DFT results

crystal & space group & case & method & remark & ρ(300 K) [μΩ-cm] \\
\hline
CaZn$_{2}$Al$_{2}$ & P4/nmm & - & DFT (PBEsol) & - & 11.2 \\
CaRhCu$_{4}$ & F$\bar{4}$3m & on the lattice of CaAgCu4 & DFT (PBEsol) & - & 31.5 \\
HfPdGa$_{2}$ & P4/mmm & - & DFT (PBEsol) & - & 19.7 \\
ordered BaAl$_{2}$Si$_{1.5}$Ge$_{0.5}$ & P$\bar{4}$m2 & - & r2SCAN meta-GGA & - & 21.7 \\
ZrWMo$_{2}$Si$_{8}$ & P4/mmm & - & DFT (PBEsol) & - & 23.9 \\
Y3AlN & Pm-3m & - & DFT (PBEsol) & - & 23.1 \\
ordered Zr$_{0.5}$Hf$_{0.5}$Ru & Fm$\bar{3}$m & on the lattice of ZrNbRu2 & r2SCAN meta-GGA & - & 6.0 \\
NiCu$_{2}$In & P4/mmm & - & r2SCAN meta-GGA & - & 7.9 \\
La2CuAl3 & Cm & - & DFT (PBEsol) & doubtful & 64.0 \\
LiAu$_{2}$ZnAl & P3m1 & on the lattice of MgAu2ZnAl & DFT (PBEsol) & - & 12.6 \\
ZrPtPdZn & I$\bar{4}$m2 & - & r2SCAN meta-GGA & - & 44.1 \\
LaRh$_{2}$GeP & I4mm & - & DFT (PBEsol) & - & 39.1 \\